Calculated properties

HSE06 on r2SCAN+rVV10 geometries run on the 180° domain wall on (100) in polar orthorhombic (Pca21) ZrO2, with the tetragonal pattern kept and the polar layers in register, strained across the polar axis by -1.5% along a and 0% along b (remark: not checked against measurements) finished: domain wall energy density = 166.3 mJ/m², areal energy barrier for the whole domain wall to move by one step, oxygen not leaving its cation tetrahedron = 63.4 mJ/m²
LDA on r2SCAN+rVV10 geometries run on the head-to-tail 90° domain wall on (101) in polar orthorhombic (Pca21) HfO2, a twin that exchanges a and c, by the operation (c,-b,a) (remark: not checked against measurements) finished: domain wall energy density = 640.6 mJ/m², areal energy barrier for the whole domain wall to move by one step, oxygen not leaving its cation tetrahedron = 89.5 mJ/m²
PBEsol run on (010)-oriented 180° domain boundary in polar orthorhombic Hf0.5Zr0.5O2, space group Pca2_1, with the tetragonal pattern reversed and the polar layers in register, which is locally Pbca, cations ordered in planes that alternate along b (remark: not checked against measurements; a lower form on the path isn't counted) finished: domain wall energy density = -23.8 mJ/m², areal energy barrier for the whole domain wall to move by one step, oxygen not leaving its cation tetrahedron = 578.3 mJ/m²